Calculations on tetragonal NpAs2 [P4/nmm] with r2SCAN meta-GGA yield a DOS within ~0.4 eV of E_F of 0.642 states/eV per atom, a spin polarization near the Fermi level of 37.64 % and a maximum site-projected spin moment of 3.026 μ_B. Experimentally, it has an ordered moment of 1.45 μB (ZrSiS type, for Np). Calculations on a neutral Si antisite on the Ge site (site 4 of 7) in monoclinic Ge7Si4C [Cm] (36-atom cell) with HSE06 hybrid DFT yield a DOS within ~0.4 eV of E_F of 0.039 states/eV per atom. With r2SCAN+rVV10, we obtain for orthorhombic Ni2SnAs(001) surface [Pmmn] (13.0 Å film) a surface energy per unit area of 1.34 J m-2. With B3LYP, we obtain for MgCu2SiS3Se [Cm] a calculated maximum gap around the Fermi energy of 2.837 eV and a calculated gap between the highest occupied and lowest unoccupied levels of 2.837 eV. Calculations on a freestanding sheet of Bi3InSb2Te9 with DFT (PBEsol) (remark: doubtful) yield an electron affinity χ of 4.55 eV. Calculations on monoclinic Zn2Si2PSb3 [C2] with DFT (PBEsol) yield an isotropic aggregate V_S of 2.707 km/s and a Debye characteristic temperature from elastic data of 307.5 K. With r2SCAN+SOC, we obtain for the (10-10) surface of CaScSe2 [R-3m] (4.5 Å film) (remark: doubtful: it includes the strain energy of another functional's geometry) a surface energy per unit area of 0.84 J m-2. Calculations on Cu on the Cr site in cubic CrRh3 [Pm-3m] (1 in 8) with HSE06 hybrid DFT yield a DOS within ~0.4 eV of E_F of 0.725 states/eV per atom, a spin polarization near the Fermi level of 24.86 %, a net μ_spin per cell of 14.48 μ_B and a maximum site-projected spin moment of 3.419 μ_B. With HSE12s, we obtain for the (11-20) surface of BaMgPdAl [R3m] (6.7 Å film) a vacuum work function of 2.92 eV. With HSE06 hybrid DFT, we obtain for Sr3SeTe2 [Immm] a calculated band gap of 2.53 eV. With DFT-LDA, we obtain for tetragonal HfRuGa5 [P4/mmm] a DOS within ~0.4 eV of E_F of 0.361 states/eV per atom. Calculations on a neutral Ba monovacancy (10-fold site) in tetragonal Ba3VO5 [I4/mcm] (36-atom cell) with PBEsol+DMFT yield a largest persistent d-electron local moment in the paramagnet of 0.969 μ_B and a max. instantaneous d moment of 1.582 μ_B.